Computed values

At the harmonic transition-state theory on optB88-vdW//rev-vdW-DF2 level, the CHNH* fragmentation step giving CH* + NH* on an Ru(10-11) slab (remark: the same calculation in rev-vdW-DF2 missed its lab check on barriers) shows a log10 of the forward rate constant in s⁻¹ (200 °C) of 2.0, a log10 of the forward rate constant in s⁻¹ (300 °C) of 4.0, a log10 of the forward rate constant in s⁻¹ (400 °C) of 5.4 and a log10 of the backward rate constant in s⁻¹ (300 °C, per site at unit coverages) of -6.0.

According to harmonic transition-state theory on r2SCAN+rVV10//rev-vdW-DF2, the reaction MoH2Cp2* → MoH2(Cp)* + (Cp)* on Mo(110) precovered with 11.4 O per nm² (1.75 nm² cell) (remark: the same calculation in rev-vdW-DF2 missed its lab check on clean surfaces' barriers; the layer has a lower arrangement that the search missed; the barrier may be far too high, as the path may not begin at the reactant's lowest pose; may be too fast, as any rise to the separated fragments isn't counted) has a log10 of the forward rate constant in s⁻¹ (200 °C) of -8.0, a log10 of the forward rate constant in s⁻¹ (300 °C) of -4.2, a log10 of the forward rate constant in s⁻¹ (400 °C) of -1.5 and a log10 of the reaction probability per collision from the gas (300 °C, if the layer doesn't block it) of -2.7.